DFT results

- TiIr4Pt (F-43m, #216): r2SCAN+SOC D(E) averaged from about 0.2 eV below to about 0.2 eV above EF 1.211 states/eV per atom
- CsKRbIrH6 (F-43m): LDA average volume per atom 15.4 Å^3/atom